Computed values

Calculations on a Se atom (in HSe; bonded to H, and to Si and Ti of the surface) of reacted H2Se (split into HSe (on Si and Ti) and H (on Si and Ti)) on bare C54-TiSi2(001) (coverage 0.64 per nm²) with r²SCAN on r²SCAN+rVV10 geometries (remark: the thin slab distorts; the surface is metastable, as it has a lower form; other products may be lower) yield a Bader charge on Se in the ground state of -0.46 e, a Bader charge of Se with the core hole (hole charge included) of -0.30 e and a ΔN<sub>Bader</sub> of the adsorbate (core-hole state minus ground state, overestimates charge transfer) of 0.65. With r²SCAN on r²SCAN+rVV10 geometries, we obtain for a Se atom (in HSe; bonded to H, and to 2 Ta of the surface) of reacted H2Se (split into HSe (on Ta) and H (on N)) on bare cubic TaN(100), distorted (coverage 0.65 per nm²) (remark: the thin slab distorts; the surface is metastable, as it has a lower form; other products may be lower) a Bader charge on Se in the ground state of -0.41 e, a Bader charge of Se with the core hole (hole charge included) of -0.21 e and a ΔN<sub>Bader</sub> of the adsorbate (core-hole state minus ground state, overestimates charge transfer) of 0.55. Calculations on the Sn<sub>Zn</sub> defect in zinc-blende ZnSe (charge 0) with r²SCAN yield a q<sub>Bader</sub>(Se) averaged over 4 atoms 2.8 Å from the defect center of -0.83 e, a q<sub>Bader</sub>(Zn) averaged over 3 atoms 4.0 Å from the defect center of 0.80 e, a q<sub>Bader</sub>(Zn) averaged over 8 atoms 4.1 Å from the defect center of 0.80 e, a q<sub>Bader</sub>(Se) averaged over 3 atoms 4.6 Å from the defect center of -0.80 e and a net atomic charge from Bader analysis for one Se atom 4.7 Å from the center of the defect of -0.80 e.